First-principles data

Compound, Symmetry, Case, Functional, V_zz(Th) [10²¹ V/m²], Thorium quadrupole asymmetry parameter, Nuclear quadrupole coupling constant of ²²⁹Th [MHz], Frequency of ²²⁹Th's highest NQR line [MHz]
RbThF5 (rubidium thorium fluoride), P21/c, element: Th, r²SCAN, -19.33, 0.66, 1453.3, 406.5